Calculated properties

orthorhombic CaPdGa in Pbcm, no. 57 / r²SCAN / palladium 4d occupation number per atom 9.4 / Pd 4d-band center vs. E$_{F}$ (occupied states) -3.44 eV / gallium 4s occupation number per atom 1.3 / Ga 4s-band center vs. E$_{F}$ (occupied states) -6.56 eV / gallium 4p occupation number per atom 2.6 / Ga 4p-band center vs. E$_{F}$ (occupied states) -2.76 eV
tetragonal CaCe$_{2}$Se$_{2}$F$_{4}$ in I4/mmm, no. 139 / r²SCAN / E$_{f}$ -3.56 eV/atom
monoclinic Sr$_{2}$NiPtO$_{6}$ in Cm, no. 8 / HSE / calculated direct gap E$_{g}$^dir 0.85 eV
Ba2UO4 in Pbam / r2SCAN+U / atomic volume 18.6 Å^3/atom
orthorhombic NdGeSi in Imma, no. 74 / r²SCAN / elastic shear modulus 24.3 GPa / elastic modulus 65.9 GPa / Poisson's ratio (μ) 0.36 / crystal density 6.21 g/cm^3 / inverse volume compressibility 77.2 GPa / universal anisotropy index A^U 1.6
monoclinic Li$_{2}$CePaSe$_{4}$ in P2/m, no. 10 / r²SCAN / total magnetic moment per atom 0.38 Bohr magnetons per atom
orthorhombic Ba$_{2}$LuInSe$_{5}$ in Cmc2$_{1}$, no. 36 / r2SCAN+rVV10 shifted to the HSE06 gap / calculated absorption onset energy minus bandgap 0.11 eV / direct absorption edge (α = 10 μm⁻¹) 3.50 eV / coefficient of direct absorption for 589 nm light 0.23 per μm / maximum theoretical PV efficiency for a 0.5-micrometer-thick absorber (direct absorption only) 17.4 %
orthorhombic MgAg$_{2}$In$_{2}$ in Pmmn, no. 59 / r²SCAN / unscreened intraband plasma energy 6.82 eV / unscreened plasma energy (minimum over polarisation directions) 5.63 eV / lowest bulk plasmon energy 10.00 eV / Q$_{LSP}$ (−ε′/ε″) at 633 nm 0.34 / absorptance averaged over the solar spectrum in the opaque limit 28 % / light transmittance τ$_{v}$ of a 10 nm layer 16 %
monoclinic CuIn$_{2}$Te$_{4}$ in C2/m, no. 12 / r2SCAN+rVV10 / interband ε$_{2}$ at 0.5 eV 9.4 / interband ε$_{2}$ at 0.75 eV 12 / interband ε$_{2}$ at 1 eV 11 / interband ε$_{2}$ at 1.25 eV 8.7 / interband ε$_{2}$ at 1.5 eV 9.0 / interband ε$_{2}$ at 2 eV 7.5
FrZnMnF6 in Imma / r2SCAN+U / average spin moment per Mn atom including induced moments 4 Bohr magnetons
monoclinic C$_{12}$H$_{11}$BrO$_{2}$ in P2$_{1}$, no. 4 / r2SCAN+rVV10 / E_above_hull 212 meV/atom / cohesive energy E$_{c}$ 4.97 eV/atom / crystal density 1.69 g/cm^3
orthorhombic Y$_{2}$Pd$_{5}$Ga$_{5}$ in Pmmm, no. 47 / r²SCAN / worst-axis ρ$_{0λ}$ 14.7 ×10⁻¹⁶ Ω m²
trigonal Sr$_{2}$Ni$_{4}$SnSi in P$\bar{3}$m1, no. 164 / r²SCAN / elastic stiffness constant C$_{11}$ 177 GPa / elastic stiffness constant C$_{12}$ 78.6 GPa / elastic stiffness constant C$_{13}$ 24.0 GPa / elastic stiffness constant C$_{33}$ 111 GPa / elastic stiffness constant C$_{44}$ 16.2 GPa / elastic stiffness constant C$_{14}$ 0.7 GPa
Zr3Co2NiAl3 in P-62m / r²SCAN / absolute value of the nuclear quadrupole coupling constant of cobalt 104 MHz / highest ν$_{NQR}$(Co) 22.3 MHz / principal component of the electric field gradient at the nickel site 3.23 ×10²¹ V/m² / EFG asymmetry (Ni) 0.00 / absolute value of the nuclear quadrupole coupling constant of nickel 12.6 MHz / highest ν$_{NQR}$(Ni) 6.32 MHz
orthorhombic MgUB$_{2}$O$_{7}$ in Pbcm, no. 57 / r²SCAN / b-axis hole effective mass 2.7 m_e / hole mass parallel to the c-axis 2.9 m_e
LaCu10Ag in Pmmm / r²SCAN / reflectivity for light of wavelength 450 nm 53 % / reflectivity for light of wavelength 550 nm 59 % / reflectivity for light of wavelength 633 nm 65 % / reflectivity for light of wavelength 650 nm 66 %